{"compound": "ZrOSe", "space_group": "P213", "system": "holes", "method": "r²SCAN + SOC", "Seebeck coefficient at 300 K and a carrier concentration of 1e+18 cm⁻³ [μV/K]": 522, "Seebeck coefficient at 300 K and a carrier concentration of 1e+19 cm⁻³ [μV/K]": 326, "Seebeck coefficient at 300 K and a carrier concentration of 1e+20 cm⁻³ [μV/K]": 146, "Seebeck coefficient at 300 K and a carrier concentration of 1e+21 cm⁻³ [μV/K]": 42}
{"compound": "Ba₂ZnSbN", "space_group": "P2₁/m", "method": "r²SCAN + SOC", "remark": "The undoped crystal's own electrons and holes change the coefficient by 10 μV/K or more up to 10¹⁸ per cm³ at 600 K and up to 10¹⁹ at 900 K, and the second set's often at heavier doping and lower temperature too. Those values hang on the gap, and on giving electrons and holes the same relaxation time. r2SCAN usually makes a gap too narrow. HSE06 gives these bands a gap of 0.96 eV", "intrinsic carrier density at 300 K [cm⁻³]": 2.3e+14, "intrinsic carrier density at 600 K [cm⁻³]": 2.7e+17, "intrinsic carrier density at 900 K [cm⁻³]": 3.6e+18}
{"compound": "As₂SO₆", "space_group": "P2₁2₁2", "system": "p-type conduction", "method": "r²SCAN + SOC", "Seebeck coefficient at 600 K and a carrier concentration of 1e+18 cm⁻³ [μV/K]": 669, "Seebeck coefficient at 600 K and a carrier concentration of 1e+19 cm⁻³ [μV/K]": 471, "Seebeck coefficient at 600 K and a carrier concentration of 1e+20 cm⁻³ [μV/K]": 277, "Seebeck coefficient at 600 K and a carrier concentration of 1e+21 cm⁻³ [μV/K]": 115}
{"compound": "AgMg2GaSe4", "space_group": "I-42m", "system": "holes", "method": "HSE06 + SOC", "Seebeck coefficient at 900 K and a carrier concentration of 1e+18 cm⁻³ [μV/K]": 770, "Seebeck coefficient at 900 K and a carrier concentration of 1e+19 cm⁻³ [μV/K]": 571, "Seebeck coefficient at 900 K and a carrier concentration of 1e+20 cm⁻³ [μV/K]": 375, "Seebeck coefficient at 900 K and a carrier concentration of 1e+21 cm⁻³ [μV/K]": 188}
{"compound": "CsMgI₃", "space_group": "P6₃/mmc", "method": "r²SCAN+rVV10", "average self-force constant of Cs [N/m]": 13, "average self-force constant of Mg [N/m]": 59, "average self-force constant of I [N/m]": 44}
{"compound": "ZrIr₃B₄", "space_group": "P6₃/m", "method": "DFT (r2SCAN)", "average self-force constant of Zr [N/m]": 232, "average self-force constant of Ir [N/m]": 272, "average self-force constant of B [N/m]": 170}
{"compound": "MnInCr₂O₆", "space_group": "P1", "system": "for T = 600 K", "method": "r²SCAN+U", "median heat-carrier MFP [nm]": 31, "v_median of heat-carrying phonons [km s⁻¹]": 3.7, "median τ of heat-carrying phonons [ps]": 7.1}
{"compound": "AgCrTeF₂", "space_group": "P4/mmm", "method": "DFT (r2SCAN)", "mean phonon frequency [cm-1]": 193, "Debye temperature from the mean phonon frequency [K]": 370, "widest phononic band gap [cm-1]": 84, "vibrational energy at 0 K [meV per atom]": 35.9, "specific heat capacity at constant volume cV (T = 298 K) [J/(g K)]": 0.348}
{"compound": "MnVF₄", "space_group": "Cmmm", "method": "r²SCAN+U and HSE06", "highest polar longitudinal optical phonon frequency [cm-1]": 532}
{"compound": "YPd2Sb", "space_group": "Fm-3m", "method": "r²SCAN + SOC", "remark": "The undoped crystal's own electrons and holes change the coefficient by 10 μV/K or more up to 10²¹ per cm³ at 300 K, up to 10²¹ at 600 K and up to 10²¹ at 900 K, and the second set's often at heavier doping and lower temperature too. Those values, of which some even have their sign reversed, hang on the overlap, and on giving electrons and holes the same relaxation time. HSE06 gives these bands no gap", "intrinsic carrier density at 300 K [cm⁻³]": 1.3e+21, "intrinsic carrier density at 600 K [cm⁻³]": 1.4e+21, "intrinsic carrier density at 900 K [cm⁻³]": 1.5e+21}
{"compound": "Ba₂Sc₂O₅", "space_group": "Pbam", "method": "DFT (r2SCAN)", "Ba root mean square displacement (1D RMSD) at 0 K [Å]": 0.036, "Sc root mean square displacement (1D RMSD) at 0 K [Å]": 0.039, "O root mean square displacement (1D RMSD) at 0 K [Å]": 0.061}
{"compound": "MgPSe₂S", "space_group": "C2/m", "method": "r²SCAN+rVV10", "average Mg vibrational frequency ωav [cm-1]": 219, "average P vibrational frequency ωav [cm-1]": 398, "average Se vibrational frequency ωav [cm-1]": 142, "average S vibrational frequency ωav [cm-1]": 248}